Computed values

| crystal | symmetry | case | method | remark | result |
|---|---|---|---|---|---|
| cubic Ar (argon) | Pm-3n | under an applied pressure of 3 GPa | rVV10 | without LO-TO splitting | ω<sub>max</sub>(Γ) 219 1/cm |
| SrLuAuSTe2 | Cmcm | - | r2SCAN | - | hole eff. mass (directional harmonic avg.) 0.294 m₀ |
| chalcostibite copper antimony disulfide | Pnma | (100) in-plane biaxial strain of +2.4%, no out-of-plane cell relaxation | PBEsol | - | strain-induced change in total energy 10.09 meV/atom; average in-plane normal stress (+ tensile, − compressive) 3.108 GPa |
| PdTe3Se2 | P2/m | - | PET-OMAD-S (machine-learned potential) | - | K<sub>0</sub> 44 GPa |
| tetragonal PtTi<sub>2</sub>V<sub>2</sub> | I4/mmm | - | HSE06 | - | calculated band-gap energy 0.00 eV |
| rhombohedral Cs<sub>3</sub>PS<sub>3</sub> | R3m | - | SevenNet-l3i5 (machine-learned potential) | - | volume 37.6 Å³/atom |
| trigonal Pb<sub>4</sub>S<sub>3</sub>Se<sub>3</sub>Te<sub>2</sub> | P3m1 | - | r2SCAN+rVV10 | - | density of states within about 0.4 eV of the Fermi energy 0.477 states/eV per atom |
| cubic NiRuSc<sub>2</sub> | Fm-3m | - | vdW-DF-C09 | - | density of states within about 0.2 eV of the Fermi energy 0.427 states/eV per atom; average electron speed at the Fermi level 4.383 10⁵ m/s; Hill shear modulus 65.01 GPa; Young's modulus E in the Hill approximation 169.9 GPa; single-crystal elastic constant C11 228.2 GPa; single-crystal elastic constant C12 105.2 GPa |
| orthorhombic In<sub>5</sub>P<sub>2</sub>Sb<sub>3</sub> | Imm2 | - | PBEsol+D3(BJ) | doubtful: it includes the strain energy of another functional's geometry | formation energy per atom -0.01 eV per atom |
| MgAg2GeO4 | I-4 | - | r2SCAN | - | volume 13.7 Å³/atom |
| Y3ScAu4 | P4/mmm | - | PBEsol | without LO-TO splitting | ω<sub>max</sub>(Γ) 212 1/cm |
| trigonal C<sub>2</sub>HfNb<sub>2</sub>Ta | P3m1 | - | mBEEF | doubtful: it includes the strain energy of another functional's geometry | formation energy per atom -0.57 eV per atom |